- MoCoNi2Si5 [Imm2], (100) surface, 7.6 Å thick film: DFT-LDA (remark: doubtful: it includes the strain energy of another functional's geometry) surface energy per unit area 1.93 J/m2
- CaGa3Al [I4mm], (100) surface, 13.0 Å thick film: r2SCAN+SOC (remark: doubtful: it includes the strain energy of another functional's geometry) surface energy per unit area 0.74 J/m2